First-principles data

AlN (wurtzite), Gd content 33.3% of cation sites (biaxially strained (-1%) (0001) film, single Al<sub>32</sub>Gd<sub>16</sub>N<sub>48</sub> SQS, coherent polarization reversal through the layered hexagonal phase) was studied in r2SCAN+rVV10, where its spontaneous polarization P<sub>s</sub> (half the switched charge along c) equals 113.8 μC/cm², its mean anion displacement relative to the cations equals 1.215 Å and its path-averaged Z* per anion equals -2.94 e.
Within r2SCAN+rVV10, AlN (wurtzite), Y content 25% of cation sites (no applied stress, one quasirandom Al<sub>36</sub>Y<sub>12</sub>N<sub>48</sub> supercell, single-domain homogeneous reversal by way of the h-BN-type structure) is found to have a spontaneous polarization P<sub>s</sub> (half the switched charge along c) of 112.2 μC/cm², a mean anion displacement relative to the cations of 1.120 Å and a path-averaged Z* per anion of -2.99 e.
Within DFT (LDA), wurtzite AlN with Zn on 2.08% of the cation sites and O on 2.08% of the anion sites (no applied stress, one quasirandom Al<sub>47</sub>ZnN<sub>47</sub>O supercell, single-domain homogeneous reversal by way of the h-BN-type structure) is found to have a spontaneous polarization P<sub>s</sub> (half the switched charge along c) of 135.2 μC/cm².
Within DFT (LDA), Al<sub>0.83</sub>Sc<sub>0.17</sub>N (wurtzite), Ga content 50% of cation sites (no applied stress, one quasirandom Ga<sub>24</sub>Al<sub>16</sub>Sc<sub>8</sub>N<sub>48</sub> supercell, single-domain homogeneous reversal by way of the h-BN-type structure) is found to have a spontaneous polarization P<sub>s</sub> (half the switched charge along c) of 128.2 μC/cm².